First-principles data

Compound  Symmetry  System  Functional  Remark  Calculated bandgap [eV]  measured
Zn4SnSiGe2N8  P1  -  GGA-PBE  -  1.58  -
KLaHf2O6  Imm2  (100) surface, 8.8 Å film  GGA-PBEsol  doubtful: the cells may differ in a second way, such as a distortion that only some of them made, so their differences needn't come from the stated change  3.62  -
beta-TaNO  P21/c, #14  (001) surface plane, 10.3 Å film  PBE0@PBE  -  3.85  bulk TaNO (P21/c): band gap = 2.5 eV (approximate value)
GeSb2Se4  R-3m  (10-11) surface, 3.5 Å film  LDA  -  0.00  -
TiGeSi  F222, #22  (110) surface plane, 6.4 Å film  RPBE  -  0.00  -
AlIn2Ga3P6  Cm  -  r²SCAN  -  0.83  -
beta-SbO2  C2/c  -  LAK  -  2.87  SbO2 (phase not stated): optical gap = 2.95 eV (UV spectroscopy)
α-trimagnesium dibismuthide  -  -  HSE06  doubtful: the step to a band edge, which was taken from another method's bands, may not hold here  0.00  Mg3Bi2 (amorphous): optical gap = 0.26 eV (film, 85 K, as deposited, unannealed, optical absorption)
InGa2Al2Sb5  R3m, #160  (11-20) surface plane, 8.9 Å film  PBE+D4  -  0.75  -
rutile titanium(IV) oxide  -  (110) surface plane, 9.7 Å film  PBE0+D3(BJ)-ATM  -  3.66  bulk TiO2 (rutile, P42/mnm): band gap = 3.0 eV (bulk)
carborundum  P-6m2, #187  freestanding sheet, 1 layer  LDA  -  2.52  bulk SiC (4H, P63mc): band gap = 3.3 eV (approximate)
Au2AgSn  Cmcm, #63  (001) surface plane, 7.4 Å film  r²SCAN+D3(BJ)  -  0.00  -
WMo5  P2/m, #10  (100) surface plane, 10.8 Å film  r²SCAN  -  0.00  -
Ni3CuAl4  Cmmm, #65  -  GGA-PBE  -  0.00  -
TaIrSi  Pnma, #62  -  rev-vdW-DF2  -  0.00  -
Ga3Al2P2As3  Imm2, #44  (100) surface plane, 4.0 Å film  HSE06@PBE  -  2.57  -